First-principles data

formation of TiF(OH)$_3$ and Ti(OH)$_4$ from HF and Ti(OH)$_3$(OTi(OH)$_3$) in an aqueous medium, 1 molar in pure water, molecules treated as undissociated, explicit solvent omitted
functional: PBE0-D3(BJ)/SMD//B3LYP-D4
remark: checked against only a few measurements; the continuum hydrates HF too weakly
ΔG at 25 °C: -33.2 kJ mol⁻¹

reaction Sc(acac)3* → Sc(CH3C(O)CHC(CH2)O)(acac)2* + H* on Al/Sc-terminated Al3Sc(111), acac: acetylacetonate
functional: r²SCAN+rVV10//rev-vdW-DF2
remark: this method puts whole depositions too far uphill
ΔE$_{rxn}$ (species adsorbed separately): -0.20 eV

beta-SiC, Mo substituting for C
functional: r²SCAN with HSE06 band edges
remark: less sure for a partly filled d or f shell
(+2/+1) charge transition level above the VBM: 1.34 eV
(+2/+1) charge transition level below the CBM: 0.89 eV
(+1/0) charge transition level above the VBM: 1.91 eV
(+1/0) charge transition level below the CBM: 0.32 eV

gas-phase ion-pair formation e⁻ + GaMe2(OH) → GaMe(OH)⁺ + CH3⁻ + e⁻
functional: ωB97M-V//ωB97X-D3(BJ)
remark: not checked against measurements
thermochemical onset at 0 K: 9.82 eV

Fe_W defect in a free-standing 2H-WS$_2$ monolayer
functional: dielectric-dependent range-separated hybrid r²SCAN
stable charge state at midgap Fermi level: 0.00 e
upper limit of the stable charge-state range: 1 e
most negative stable charge state: -2 e

B1 La1 N1 Ni1 [P4/nmm], r²SCAN geometry
functional: DFT-PBEsol
G/A (ballistic) across (001): 0.465 ×10¹⁵ S/m²
G/A (ballistic) across (100): 0.689 ×10¹⁵ S/m²
G/A (ballistic) across (110): 0.698 ×10¹⁵ S/m²
G/A (ballistic) across (101): 0.652 ×10¹⁵ S/m²
G/A (ballistic) across (111): 0.671 ×10¹⁵ S/m²

the reaction HCO* → CH* + O* on Si-terminated C49-TiSi2(021) (axes a < c < b)
functional: harmonic transition-state theory on optB88-vdW//rev-vdW-DF2
remark: the same calculation in rev-vdW-DF2 missed its lab check on barriers
log10 of the forward rate coefficient in s⁻¹ at 200 °C: 10.0
log10 of the forward rate coefficient in s⁻¹ at 300 °C: 10.5
log10 of the forward rate coefficient in s⁻¹ at 400 °C: 10.8
common logarithm of the rate constant of the back reaction in s⁻¹ per site, at 300 °C and unit coverages: -6.9

a-Si$_3$N$_4$ surface bearing 4.3 NH$_2$ groups and 4.3 NH groups per nm², reaction [C6H4N3]* + MoCl5 → Cl* + [C6H4N3]MoCl4 at a full inhibitor layer of benzotriazole (bound by benzotriazole + NH2* → C6H4N3* + NH3; 3.4 per nm²), cell footprint 1.16 nm², gas pressure set to 10 Pa
functional: transition-state theory on rev-vdW-DF2//r²SCAN+rVV10
remark: not checked against measurements; from a constrained structure, not a true saddle; its edge-sharing tetrahedra may be unusually reactive; one patch of a glass that a learned potential made; the slab has a lower form; with estimated vibrations
Arrhenius E$_a$ of the reaction from the adsorbed state at 400 °C: 1.29 eV
log k (base 10, k in s⁻¹) for the surface reaction from the adsorbed state at 400 °C: 1.0
log10(k$_{rev}$/s⁻¹) at 400 °C: 6.0
lg of the reactive collision probability at the surface at 400 °C: -11.7

splitting of the Si–Si bond of the SiGe model cluster Si(GeH$_3$)(SiH$_3$)(OH)-SiH$_3$ in water with HF$_2$⁻ as the etching species, 3 additional explicit H₂O, etchant at 1 mol L⁻¹, associative reaction path
functional: ωB97M-V/SMD//B3LYP-D4
remark: this method missed its lab check
electronic energy ΔE of the prereaction complex referenced to the free reactants: -36.6 kJ mol⁻¹
electronic energy change from the isolated reactants to the first TS (silicon–fluorine bond formation and 2 hydrogen transfers): -12.3 kJ mol⁻¹
ΔE$_{el}$ (separated reactants → INT1 adduct): -28.4 kJ mol⁻¹
electronic energy of IM2 (bond cleaved, new group attached to the centre) with respect to the isolated reactants: 8.3 kJ mol⁻¹
electronic energy of the third transition state (2 hydrogen transfers) with respect to the isolated reactants: 15.0 kJ mol⁻¹
electronic energy change from the isolated reactants to the product complex: -153.1 kJ mol⁻¹

Ti_Te defect in a free-standing 2H-MoTe$_2$ monolayer
functional: r²SCAN+rVV10
remark: such values missed their lab check
(+1/0) charge transition level above the VBM: -0.07 eV
(+1/0) charge transition level below the CBM: 1.24 eV
Fermi-level position of the +1/0 charge-state transition, with the vacuum level as zero: -5.14 eV

SiF$_3$N(CH$_3$)$_2$* -> SiF$_2$N(CH$_3$)$_2$* + F* on IrSi(011) with Si termination, in the b < a < c setting
functional: rev-vdW-DF2
remark: this method missed its lab check; the saddle is mainly another motion than the bond's breaking
reaction barrier measured from the adsorbed reactant: 0.16 eV
energy of the activated complex relative to the reactant in the gas phase: -0.81 eV

aminated m-HfO$_2$(001) (initially 3.8 μ-NH$_2$ nm⁻² and 3.8 μ-OH nm⁻²) at an adsorbed HCl coverage of 1.9 nm⁻², in-plane supercell area: 1.05 nm2
functional: r²SCAN+rVV10
remark: a rebuilt layer, which a real surface needn't reach; the starting surface has a lower form
average Bader charge, before surface modification, on surface N atoms that receive 1 added H: -1.33 e
avg. Bader partial charge, surface N carrying 1 added H, after modification: -1.19 e
⟨d(N–Hf)⟩ of the intact back bonds before modification for surface N bonded to 1 of the added H atoms: 2.200 angstrom
mean N–Hf back-bond length after modification, intact back bonds of surface N bonded to 1 added H: 2.341 angstrom

pristine NiAl(110), O atom (in OH; bonded to H, and to Al and Ni of the surface; donating an H bond to O) of reacted acetic acid (split into C2H3O (on Al and Ni) and OH (on Al and Ni)), surface concentration Γ = 1.08 nm⁻²
functional: RPBE ΔSCF on r²SCAN+rVV10 geometries
remark: not checked against measurements; other products may be lower
O 1s CLS with the bare substrate's work function added, vs. gaseous AcOH (O site bonded to H and C): -4.11 eV

cubic BAs [F-43m], interstitial Ni, neutral
functional: DFT-HSE06
on-site IFC of Ni (isotropic): 3.4 eV/Å²

amorphous SiO2 with 4.1 OH per nm², reaction O-[C3H9Si]* + HfCp(NMe2)3 → O-Hf(C5H5)(NMe2)2* + [C3H9Si]NMe2 (HfCp(NMe2)3 = (cyclopentadienyl)tris(dimethylamido)hafnium) at a full inhibitor layer of (dimethylamino)trimethylsilane (bound by SiMe3(NMe2) + H* → SiC3H9* + C2H7N; 2.8 per nm²), less one molecule per cell,, 1.45 nm² cell
functional: r²SCAN+rVV10
remark: one patch of a glass that a learned potential made; the slab has a lower form
reacting Si-N distance at the transition state: 2.08 angstrom
reacting Hf-O distance at the transition state: 3.28 angstrom
reacting Si-O distance at the transition state: 2.02 angstrom
reacting Hf-N distance at the transition state: 2.22 angstrom

Rh1 Si1 [Pnma], (001) facet, outer planes as cut: Si/Si/Rh/Rh at depths of 0.0/0.7/1.7/2.3 Å, axes: 5.6 × 3.1 × 6.4 Å
functional: optB88-vdW//rev-vdW-DF2
remark: not checked against measurements
specific surface energy (at mid-range chemical potentials): 2.2 J/m²